- Sc3GeS2(001) surface [Immm, No. 71], 16.7 Å film: r2SCAN+SOC (remark: doubtful: it includes the strain energy of another functional's geometry) surface energy γ 1.1 J/m2
- Sc2Ca2Sb2P(100) surface [I4/mmm, No. 139], 7.2 Å film: HSE06 hybrid DFT (remark: doubtful: it includes the strain energy of another functional's geometry) surface energy γ 0.7 J/m2
- RhBaGe3(100) surface [I4mm, No. 107], 6.8 Å film: r2SCAN meta-GGA surface energy γ 0.8 J/m2
- NbScSi(100) surface [I4/mmm, No. 139], 3.8 Å film: HISS (remark: doubtful: it includes the strain energy of another functional's geometry) surface energy γ 2.1 J/m2
- Al4ZnNi(110) surface [I4_1/amd, No. 141], 4.1 Å film: DFT (PBEsol) surface energy γ 1.4 J/m2
- GaRuMg(100) surface [Amm2, No. 38], 6.3 Å film: HSE06 hybrid DFT (remark: doubtful: it includes the strain energy of another functional's geometry) surface energy γ 1.5 J/m2
- Ag2TeS(100) surface [Cmc2_1, No. 36], 4.4 Å film: DFT-LDA (remark: doubtful: it includes the strain energy of another functional's geometry) surface energy γ 0.5 J/m2
- Ni2SrGe(11-20) surface [R-3m, No. 166], 8.2 Å film: HSE06 hybrid DFT (remark: doubtful: it includes the strain energy of another functional's geometry) surface energy γ 1.2 J/m2
- In3PtBa(100) surface [P4/nmm, No. 129], 9.6 Å film: r2SCAN+SOC (remark: doubtful: it includes the strain energy of another functional's geometry) surface energy γ 0.7 J/m2
- CrB-type NbB [Cmcm], (100) surface, 9.8 Å film: DFT-LDA (remark: doubtful: it includes the strain energy of another functional's geometry) surface energy γ 4.2 J/m2
- AlAgRuTi(100) surface [I-4m2, No. 119], 7.5 Å film: r2SCAN meta-GGA surface energy γ 1.6 J/m2
- TiIn2 [Cmmm], (100) surface, 8.5 Å film: HSEsol+SOC (remark: doubtful: it includes the strain energy of another functional's geometry) surface energy γ 1.2 J/m2
- HfScN2(110) surface [P4/mmm, No. 123], 11.2 Å film: DFT (PBEsol) surface energy γ 1.7 J/m2
- Pt3Mn(0001) surface [P6_3/mmc, No. 194], 6.8 Å film: HSEsol (remark: doubtful: it includes the strain energy of another functional's geometry) surface energy γ 1.7 J/m2
- alpha-TeVO4(001) surface, 18.1 Å film: DFT (PBEsol) surface energy γ 0.5 J/m2
- GaIn2Te2Se(100) surface [I4mm, No. 107], 6.3 Å film: HISS (remark: doubtful: it includes the strain energy of another functional's geometry) surface energy γ 0.2 J/m2
- Sc2Fe2CSn2(010) surface [C2/m, No. 12], 5.1 Å film: vdW-DF (remark: doubtful: it includes the strain energy of another functional's geometry) surface energy γ 1.4 J/m2
- In2AuNi2(100) surface [P4/mbm, No. 127], 6.9 Å film: r2SCAN+rVV10 surface energy γ 1.7 J/m2
- Zn2IrY3Mg3(10-10) surface [P-62m, No. 189], 18.5 Å film: HSE06 hybrid DFT (remark: doubtful: it includes the strain energy of another functional's geometry) surface energy γ 1.1 J/m2
- La2Cu3Ga6 [P-62m], (10-10) surface, 19.7 Å film: DFT (PBEsol) (remark: doubtful: the cells may differ in a second way, such as a distortion that only some of them made, so their differences needn't come from the stated change) surface energy γ 1.2 J/m2
- PdAu4Ag3 [I4/mmm], (100) surface, 6.1 Å film: HSE12s (remark: doubtful: it includes the strain energy of another functional's geometry) surface energy γ 1.0 J/m2
- BiZnTi(100) surface [I4/mmm, No. 139], 12.5 Å film: r2SCAN meta-GGA surface energy γ 1.1 J/m2
- Zn4SSe2Te(11-20) surface [R3m, No. 160], 8.0 Å film: r2SCAN+D3(BJ) surface energy γ 0.5 J/m2
- AlCuIrNb(110) surface [F-43m, No. 216], 6.5 Å film: PET-OMat-S+D3(BJ) (machine-learned potential) surface energy γ 2.5 J/m2
- CsMgInAs2 [C2/m], (010) surface, 6.6 Å film: AM05 surface energy γ 0.5 J/m2
- Pb5SSe4(001) surface [I4/m, No. 87], 12.1 Å film: N12 (remark: doubtful: it includes the strain energy of another functional's geometry) surface energy γ 0.1 J/m2
- TaCoNiSi3 [R3m], (11-20) surface, 5.8 Å film: DFT (PBEsol) surface energy γ 2.2 J/m2
- Pb3CdS2Se2 [R-3m], (11-20) surface, 8.3 Å film: HISS+SOC (remark: doubtful: it includes the strain energy of another functional's geometry) surface energy γ 0.2 J/m2
- TcKRb2O4(100) surface [I-4, No. 82], 15.8 Å film: DFT (PBEsol) surface energy γ 0.3 J/m2
- Bi2ZnSr6(10-10) surface [P-62m, No. 189], 15.3 Å film: DFT-LDA (remark: doubtful: it includes the strain energy of another functional's geometry) surface energy γ 0.6 J/m2
- Pb4SSe3 [C2/m], (010) surface, 10.7 Å film: DFT (PBEsol) surface energy γ 0.5 J/m2
- InNiPdY(110) surface [F-43m, No. 216], 7.0 Å film: HSE06 hybrid DFT (remark: doubtful: it includes the strain energy of another functional's geometry) surface energy γ 1.1 J/m2